With DFT (PBEsol), we obtain for AgCsF₂ in R3̄m a B0 of 15 GPa.